First-principles data

[PBE0-D3(BJ)] gaseous Al(N(CH3)2)2(CH3): Al-C distance (centre to ligand) = 1.952 Å, Al-N distance (centre to ligand) = 1.782 Å, intrinsic atomic orbital charge on the central Al = 1.16 e, Bader charge on the central Al = 2.38 e